DFT results

Crystal	Space group	Case	Functional	Remark	²⁷Al isotropic hyperfine coupling constant [MHz]	²⁷Al anisotropic hyperfine constant b (A∥ = a + 2b) [MHz]
alpha-Al2O3	R-3c	F on O's site next to N on O's site, charge +1, spin 1/2, about C1 symmetry, nucleus: Al with 5 O at 1.87 to 1.99 Å and 1 N at 1.93 Å, 1.93 Å from the atom with the most spin	HSE06	the isotropic part lacks core polarization	-14.5	2.11